- Mg4NaAs3 (P4/mmm, tetragonal), (001)-oriented surface: r2SCAN ionization potential 4.08 eV
- CdVO3 (Pnma), (011) surface: r2SCAN ionization potential 4.79 eV
- CrIn3F6 (Pnnm, orthorhombic), (110)-oriented surface: r2SCAN+U ionization potential 4.80 eV
- Li2MgGeTe4 (I-4), (100) surface: r2SCAN ionization potential 5.53 eV
- ScHo3O6 (Ia-3, cubic), (111)-oriented surface: r2SCAN+rVV10 (remark: 4f levels left out) ionization potential 5.84 eV
- SrLi2SiS4 (I-42m, tetragonal), (100)-oriented surface: r2SCAN ionization potential 6.57 eV
- Bi2Ag4O5 (Pnna, orthorhombic), (101)-oriented surface: r2SCAN ionization potential 4.85 eV
- InGaAsP (R3m), (11-20) surface: r2SCAN ionization potential 5.29 eV
- ZrCaN2 (R-3m, rhombohedral), (10-14)-oriented surface: r2SCAN ionization potential 3.44 eV
- w-BN (P63mc), (10-10) surface: r2SCAN ionization potential 6.64 eV
- CaBaGe (Pnma, orthorhombic), (101)-oriented surface: r2SCAN ionization potential 2.33 eV
- ordered Ba0.5Ca0.5Te2 (P4/nbm, tetragonal), (112)-oriented surface: r2SCAN+rVV10 ionization potential 4.14 eV
- Ca3SbBO3 (P63/mmc, hexagonal), (11-28)-oriented surface: r2SCAN ionization potential 3.67 eV
- Al2CaAs2 (R-3m, rhombohedral), (10-14)-oriented surface: r2SCAN+rVV10 ionization potential 3.54 eV
- cubic perovskite strontium chromite (Pm-3m, cubic), (211)-oriented surface: r2SCAN ionization potential 4.75 eV
- CaAs2P (P-1, triclinic), (100)-oriented surface: r2SCAN+rVV10 ionization potential 3.63 eV